{"formula": "HfCaN2", "sg": "I41/amd", "xc": "HSE06 hybrid DFT", "calculated lowest direct band-gap energy E_dir [eV]": 1.045}
{"formula": "ZnCuAuZr", "sg": "F-43m", "xc": "PET-OMat-S (machine-learned potential)", "softest optical mode frequency at q = 0 (negative if unstable) [cm^-1]": 99.49}
{"formula": "InCuMg2Se4", "sg": "I-42m", "xc": "PBEsol+D3", "remark": "doubtful: it includes the strain energy of another functional's geometry", "ΔHf [eV per atom]": -0.80}
{"formula": "Zn2BaO3", "sg": "Immm", "xc": "HLE17", "hole effective mass mh* harmonically averaged over directions [m_e]": 1.114}
{"formula": "strontium telluride", "sg": "P63/mmc", "case": "at a pressure of 4.5 GPa", "xc": "r2SCAN meta-GGA", "remark": "without LO-TO splitting", "top zone-centre optical mode [cm^-1]": 182}
{"formula": "Ga2InAlAs3Sb", "sg": "Amm2", "case": "(001) in-plane biaxial strain of +3%", "xc": "r2SCAN meta-GGA", "longest In bond length in the first coordination shell [angstrom]": 2.723, "out-of-plane strain ε⊥ for the (001) orientation [%]": -2.890}
{"formula": "Hg3STe2", "sg": "Cc", "xc": "PET-MAD-S 1.6 (machine-learned potential)", "Voigt–Reuss–Hill shear modulus [GPa]": 14.03, "aggregate Young's modulus Y (VRH) [GPa]": 37.99, "ω_max(Γ) of the simulation cell [cm^-1]": 243.6, "ν_VRH": 0.354, "polycrystalline longitudinal elastic wave velocity vl [km s⁻¹]": 2.842, "polycrystalline shear wave velocity [km s⁻¹]": 1.353}
{"formula": "MgGa5", "sg": "P-62m", "xc": "DFT (PBEsol)", "remark": "doubtful", "DOS within ~0.2 eV of EF [states/eV per atom]": 0.360}
{"formula": "Cu2PtCa", "sg": "R3m", "xc": "HSE06 hybrid DFT", "ΔHf [eV per atom]": -0.39}
{"formula": "In3Co2Ni", "sg": "P4/mmm", "xc": "PET-OMat-S (machine-learned potential)", "remark": "without LO-TO splitting", "top zone-centre optical mode [cm^-1]": 185}
{"formula": "GaCdAsSe", "sg": "R3m", "xc": "HSE06 hybrid DFT", "calculated lowest direct band-gap energy E_dir [eV]": 1.034}
{"formula": "ZrW2N3", "sg": "Cm", "xc": "r2SCAN meta-GGA", "room-temperature resistivity [uOhm cm]": 44.4}
{"formula": "ZnCd3S3Te", "sg": "R3m", "xc": "DFT (PBEsol)", "electron effective mass [m_e]": 0.10}
{"formula": "AuSbTe", "sg": "C2/c", "xc": "PET-OMat-S (machine-learned potential)", "ΔHf [eV per atom]": -0.13}
{"formula": "Rh3Ti2Mg", "sg": "P4/mmm", "xc": "PET-OMat-S (machine-learned potential)", "elastic modulus C44 [GPa]": 62.82, "ν_VRH": 0.373, "polycrystalline longitudinal elastic wave velocity vl [km s⁻¹]": 4.952, "polycrystalline shear wave velocity [km s⁻¹]": 2.228, "Debye temperature from elastic constants [K]": 302.5}
{"formula": "GaPd2Y", "sg": "P63/mmc", "case": "at a pressure of 9 GPa", "xc": "HSE06 hybrid DFT", "DOS within ~0.2 eV of EF [states/eV per atom]": 0.435}